First-principles data

GGA-PBEsol run on orthorhombic Zn5Pt5La2 (space group Pmmm, no. 47), neutral Zn-site vacancy (V_Zn) (next to 4 Pt and 4 Zn), supercell size: 24 atoms finished: DOS within ~0.4 eV of EF = 0.456 states/eV per atom